{"compound": "CoPtNi2Si5", "space_group": "P3m1", "method": "r²SCAN+SOC", "N(E) within ~0.4 eV of EF [states/eV per atom]": 0.357}
{"compound": "Pd3S", "space_group": "Cmcm", "system": "S-site Te (Te_S), dopant: Te, 25%", "method": "r²SCAN", "unit cell dimension a [angstrom]": 7.587, "length of lattice vector b [angstrom]": 5.484, "c [angstrom]": 6.282, "average bond length at the dopant site (6 nearest neighbors) [angstrom]": 2.538, "change in cell volume per atom [%]": 3.525}